r2SCAN+rVV10 run on Ba4Sr12LaAsS16 (space group I4/m) finished: total magnetic moment per atom = 0.00 μ_B/atom